First-principles data

Within scalar-relativistic r2SCAN, an isolated pair of neutral Zn and Pd atoms (lowest electronic state found, positive if the Pd end is positive) is found to have a dipole moment at a separation of 1.3 Å of 0.87 D, a dipole moment at a separation of 1.4 Å of 0.99 D, a dipole moment at a separation of 1.5 Å of 0.91 D, a dipole moment at a separation of 1.6 Å of 0.80 D, a dipole moment at a separation of 1.8 Å of 0.59 D and a dipole moment at a separation of 2 Å of 0.44 D.
A C atom (in C5H4N; bonded to H, N and C) of reacted pyridine (split into C5H4N (on Ir and O) and H (on Ir)) on Ir(111)-(2×2) with 0.25 ML of O in fcc sites (surface concentration Γ = 0.98 nm⁻²) was studied in PBEsol ΔSCF on r2SCAN+rVV10 geometries (remark: its lab check passed, but had no case like this; other products may be lower), where its C 1s binding energy (referenced to the Fermi level, calibrated to one measured line) equals 284.67 eV.
Within rev-vdW-DF2, Si-terminated PtSi(011) with adsorbed cyclo[CH2CH2CH2CH2CH] (axes b < a < c) (remark: this method missed its lab check) is found to have a formation energy relative to CH4(g) and H2(g) of 2.58 eV.
the reaction ZrF4(C2H4)(g) → ZrF3(C2H4)(g) + F(g) was studied in ωB97M-V//ωB97X-D3(BJ) (remark: not checked against measurements), where its D_0 equals 6.03 eV.
polar orthorhombic (Pca21) ZrO2 (no applied stress or strain) was studied in PBEsol (remark: not checked against measurements), where its Hill-averaged bulk modulus equals 208 GPa and its arithmetic mean of the Voigt and Reuss shear moduli equals 104 GPa.
An O atom (bonded to 1 In and 2 Ga at 1.84 to 2.18 Å) in InGaZnO4 quenched into the amorphous state at 270 K ps⁻¹ (quenched structure 4, no defects) was studied in r²SCAN (remark: such values missed their lab check; a learned potential made the glass), where its NQCC C_Q for ¹⁷O equals 5.94 MHz and its electric field gradient asymmetry parameter equals 0.46.
Within HSE06 on r2SCAN+rVV10 geometries, tetragonal P42/nmc Hf0.5Zr0.5O2 with Mn substituting 3.12% of the cation sites and charge-compensating vacancies on 1.56% of the O sites (σ = 0, single SQS configuration, Zr16Hf15MnO63) (remark: not checked against measurements) is found to have a ΔE_HOMO relative to the polar Pca2_1 phase, aligned at the anions of -0.27 eV and a conduction band minimum relative to that of the polar Pca21 phase (aligned at the anions) of 0.43 eV.
An In atom (bonded to 6 O; 2.71 Å from the defect) at interstitial H (charge -1; as a hydroxyl; nearest metals In at 2.5 Å, In at 2.6 Å, In at 2.6 Å, In at 2.7 Å and In at 3.0 Å) in amorphous In-Zn mixed oxide with a molar In-to-Zn ratio of 5:1 was studied in r²SCAN (remark: not checked against measurements; a learned potential made the glass; it may ionize in a larger cell; metals trap two of the electrons, and in HSE06 such forms are almost never as stable as charge +1; includes a lasting rearrangement of the glass; without the cell's charged background, about 0.2 eV higher per unit of positive charge; with the core hole its sign may differ), where its initial-state indium 1s core-electron binding energy minus its mean value in the film without defects equals -0.31 eV and its initial-state contribution to the In 1s binding energy shift, referenced to the same atom with no defect present equals 0.10 eV.
An In atom (bonded to 5 O; to 4 O without the defect; 2.53 Å from the defect) at interstitial H (charge -1; as a hydroxyl; nearest metals Zn at 2.4 Å, In at 2.5 Å, In at 2.5 Å, In at 2.6 Å and In at 2.9 Å) in amorphous In-Ga-Zn-O (In:Ga:Zn = 2:3:1) was studied in r²SCAN (remark: such values missed their lab check, which had only other elements; a learned potential made the glass; metals trap two of the electrons, and in HSE06 such forms are almost never as stable as charge +1; includes a lasting rearrangement of the glass), where its ¹¹⁵In nuclear quadrupole coupling constant (C_Q) equals 252 MHz and its electric field gradient asymmetry parameter equals 0.54.
a clean RuO2(110) slab was studied in PBEsol on r2SCAN+rVV10 geometries, where its work function Φ equals 5.61 eV.
An O atom (bonded to 3 Ga; 3.75 Å from the defect) at interstitial H (charge -1; as a hydroxyl; nearest metals Ga at 2.0 Å, Ga at 2.5 Å, Ga at 2.5 Å, Ga at 3.1 Å and Ga at 3.7 Å) in non-crystalline Ga2O3 was studied in r²SCAN (remark: such values missed their lab check; a learned potential made the glass; metals trap two of the electrons, and in HSE06 such forms are almost never as stable as charge +1), where its NQCC C_Q for ¹⁷O equals 6.11 MHz and its electric field gradient asymmetry parameter equals 0.22.
Within r2SCAN+rVV10, a t-Hf0.5Zr0.5O2 (001) slab in vacuum (P42/nmc, 6 cation layers) (indexed on a 3.6 × 3.6 × 5.2 Å cell, Hf and Zr in alternate planes, with 1 × (3 O replaced by 2 N) on each face per 26 Å² cell) (remark: not checked against measurements; the film left that phase as it relaxed, and what it became depends on the search) is found to have an avg. bond length of surface N (CN = 4) of 2.18 angstrom, a mean Bader charge qB of μ_4-N at the surface of -1.72 e, an avg. bond length of surface O (CN = 2) of 2.02 angstrom and a mean Bader charge qB of μ_2-O at the surface of -1.29 e.
Within PW6B95-D3(BJ)//ωB97X-D3(BJ), the gas-phase oxidative addition Mo(CH2CHCH2)Cp(CO) + CH3CH2I → Mo(CH2CHCH2)(C2H5)CpI(CO) (remark: the same calculation in ωB97M-V missed its lab check on transition metals' reaction enthalpies) is found to have a ΔH of reaction at 298 K of -107.9 kJ mol⁻¹.
Within optB88-vdW//rev-vdW-DF2, CH3Cl adsorbed on Co(0001) (remark: the same calculation in rev-vdW-DF2 missed its lab check on binding energies) is found to have a free energy of adsorption with harmonic vibrational contributions at 200 °C and 10 Pa of 0.57 eV, a free energy of adsorption with harmonic vibrational contributions at 300 °C and 10 Pa of 0.78 eV and a free energy of adsorption with harmonic vibrational contributions at 400 °C and 10 Pa of 0.99 eV.
the gas-phase dissociation SiH3I⁻ → SiH3⁻ + I was studied in ωB97M-V//ωB97X-D3(BJ) (remark: not checked against measurements), where its dissociation energy at 0 K equals 1.99 eV.
Within transition-state theory on rev-vdW-DF2//r2SCAN+rVV10, the reaction Mo(C6H6)2 → Mo(C6H6)* + C6H6 at a full inhibitor layer of acetylacetone (enol) (bound by Hacac + OH* → C5H7O2* + H2O; 3.6 per nm²), less one molecule per cell, on amorphous Al2O3 surface with an OH density of 7.2 nm⁻² (lateral cell area 1.11 nm², under 10 Pa of gas) (remark: not checked against measurements; a lower path may exist; a structure isn't fully relaxed; from a constrained structure, not a true saddle; one patch of a glass that a learned potential made; the constraint may raise the top; the slab has a lower form; the true top may be higher; with estimated vibrations) is found to have a base-10 logarithm of the per-site net rate in s⁻¹ at 150 °C, assuming no competing reactions of -23.7, a base-10 logarithm of the per-site net rate in s⁻¹ at 250 °C, assuming no competing reactions of -19.0 and a base-10 logarithm of the per-site net rate in s⁻¹ at 350 °C, assuming no competing reactions of -15.8.